Calculations on an atomically thin sheet of hexagonal ordered InSe0.5S0.5 in P6_3mc, hexagonal (layer count 3) with r2SCAN+D3(BJ) yield an effective mass of electrons of 0.20 m₀.
Calculations on the (010) surface of Ir3Rh in C2/m (6.8 Å film) with r2SCAN meta-GGA (remark: doubtful: it includes the strain energy of another functional's geometry) yield a surface energy γ of 3.02 J/m^2.
With PET-MAD-S 1.6 (machine-learned potential), we obtain for Ti2MoWGe4Si4 in C2 a shear modulus (VRH average) of 117.0 GPa, a Young's modulus (Voigt–Reuss–Hill average) of 280.3 GPa, a highest phonon frequency at q = 0 for the cell used in the calculation of 379.2 cm⁻¹, a mixing energy relative to TiMoGe2Si2 and TiWGe2Si2 in the C2 structure of -0.831 meV per atom, a νH of 0.198 and a longitudinal wave velocity of the polycrystalline aggregate of 6.440 km/s.
Calculations on a sheet of GaTe in R3m (2 layers) with rSCAN yield an effective mass of electrons of 0.27 m₀.
Calculations on rhombohedral Bi2Te3 in R-3m with r2SCAN+D3(BJ) yield a unit-cell parameter a of 4.395 angstrom, a unit cell dimension c of 31.34 angstrom, a density of 7.611 g/cc, an average nearest-neighbor distance of 3.100 angstrom and a mean layer spacing of 10.45 angstrom. In the lab, it shows a = 4.38, c = 30.57 Å and a density of 7.8587 g/cm³.
With r2SCAN meta-GGA, we obtain for a (1 1 0)-oriented surface of rutile (TiO2) (6.4 Å slab) a CBM depth below vacuum of 5.04 eV. Experiment gives TiO2 (rutile, P42/mnm) an electron affinity of 3.9 eV (approximate).
Calculations on monoclinic ScGaO3 (scandium gallium oxide) in C2/m, monoclinic with DFT (PBE) yield an effective mass of electrons of 0.43 m₀.
Calculations on a (11-20)-oriented surface of trigonal As1 In3 Sb2 in P3m1, trigonal (9.0 Å slab) with PET-MAD-S 1.6 (machine-learned potential) yield a surface energy γ of 0.46 J/m^2.